Calculated properties

| compound | symmetry | case | functional | remark | result |
|---|---|---|---|---|---|
| freestanding ($\bar{1}$11)-oriented monoclinic ZrO$_2$ (P21/c) thin film with a thickness of 5 cation layers | - | 5 H$_2$O adsorbed on each surface per 44 Å² cell | LDA on r²SCAN+rVV10 geometries | the same calculation in r2SCAN+rVV10 missed its lab check | surface energy (mean of both faces, relative to the crystal and free H2O at 0 K) -1.26 J/m2; energy change from the bare film (per H2O taken up, negative if favorable) -1.417 eV |
| a free-standing (111) film of 5 cation layers cut from monoclinic (P21/c) Hf0.5Zr0.5O2 | - | Hf and Zr in alternate planes, at +1.5% biaxial strain, bare | LDA on r²SCAN+rVV10 geometries | not checked against measurements | surface energy (mean of both faces, relative to the equally strained crystal) 1.63 J/m2; energy relative to the bulk monoclinic (P21/c) phase without strain 543.2 meV per cation; energy of the equally strained crystal that it was cut from relative to the bulk monoclinic (P21/c) phase without strain 30.6 meV per cation; magnitude of the difference between its faces' vacuum levels 0.00 eV |
| slab model of the tetragonal HfO$_2$ (001) surface (P42/nmc, free-standing, 8 cation layers) | - | hkl in the 3.6 × 3.6 × 5.2 Å cell setting, 2 H$_2$O/25 Å² adsorbed on each face | one-shot HSE06 on r²SCAN+rVV10 orbitals and geometries | the same calculation in r2SCAN+rVV10 missed its lab check; it may have no barrier to the lower form; only metastable | surface energy (mean of both faces, relative to the crystal and free H2O at 0 K) 0.29 J/m2; energy change from the bare film (per H2O taken up, negative if favorable) -0.830 eV |
| nickel disilicide(223) slab | - | fluorite-type, no reconstruction, stepped surface with (111) terraces ending in a full Si-Ni-Si layer, edge termination ranked second in stability by PBEsol at the midpoint of the chemical potential range, minimum coordination number 5 (on Si), 1 extra Si atom per period with respect to the crystal and its terraces | LDA on rescaled PBEsol geometries | not checked against measurements | surface energy (chemical potentials midway between the pure elements' limits) 1.52 J/m2 |
| unsupported (11$\bar{2}$0) slab of corundum-type α-Al$_2$O$_3$ (space group R$\bar{3}$c) containing 6 cation layers | - | indices based on a 4.8 × 4.8 × 13.0 Å unit cell, F substituted for 1 O per 36 Å² on each face, 2 F per O removed | PBEsol on r²SCAN+rVV10 geometries | not checked against measurements | surface energy (mean of both faces, relative to the crystal and free HF and H2O at 0 K) 0.81 J/m2; energy relative to the bulk α (corundum, R-3c) phase and free HF and H2O at 0 K 150.1 meV per cation; energy change from the bare film (per O replaced by 2 F, taking up HF and giving off H2O, negative if favorable) -2.981 eV; magnitude of the difference between its faces' vacuum levels 0.00 eV |
| titanium(III) nitride(601) slab | Fm$\bar{3}$m | vicinal to (100), no surface reconstruction | r²SCAN+rVV10 on rescaled PBEsol geometries | not checked against measurements | surface energy 2.08 J/m2 |
| ruthenium monosilicide(211) slab | Pm$\bar{3}$m | - | rev-vdW-DF2 | not checked against measurements | surface energy 2.16 J/m2 |
| a free-standing (100) film of 6 cation layers cut from brookite (Pbca) TiO2 | - | indexed on a 9.2 × 5.4 × 5.1 Å cell, in-plane lattice relaxed, with areas as cut, bare | r²SCAN+rVV10 | not checked against measurements | surface energy (mean of both faces) 1.31 J/m2; magnitude of the difference between its faces' vacuum levels 0.00 eV |
| a free-standing (110) film of 12 cation layers cut from rock salt (Fm-3m) GaN | - | bare | one-shot HSE06 on r²SCAN+rVV10 orbitals and geometries | not checked against measurements; it may have no barrier to the lower form; only metastable | surface energy (mean of both faces) 1.27 J/m2; energy relative to the bulk wurtzite (P63mc) phase 1138.0 meV per cation |
| cobalt monosilicide(210) slab | P2$_1$3 | outer planes as cut: CoSi/CoSi/CoSi/Si at depths of 0.0/1.4/1.6/1.7 Å | optB88-vdW//rev-vdW-DF2 | not checked against measurements | surface energy 2.66 J/m2 |
| RuAl | Pm-3m | (430) surface, unreconstructed, vicinal to (110), lowest-energy edge termination in PBEsol at midway chemical potentials, whose least coordinated atom is Al with 8 neighbours, with 0.5 more Al atoms per period than the crystal and its terraces would have | DFT-PBEsol | not checked against measurements | surface energy (chemical potentials midway between the pure elements' limits) 2.39 J/m2 |
| titanium monosilicide(111) slab | Pnma | outer planes as cut: Ti/Si/Ti/Si at depths of 0.0/0.3/0.4/1.0 Å, axes: 6.5 × 3.6 × 5.0 Å | r²SCAN+rVV10//rev-vdW-DF2 | not checked against measurements | surface energy 2.63 J/m2 |